DFT results

With DFT-r2SCAN, we obtain for Tl2ReF6 (space group P-3m1) a shear modulus μ of 11.3 GPa, a Young's modulus of elasticity of 30.6 GPa, a Poisson's ratio ν of 0.35, a D_calc of 7.87 g/cc, a B of 33.6 GPa and a universal anisotropic index of 0.22.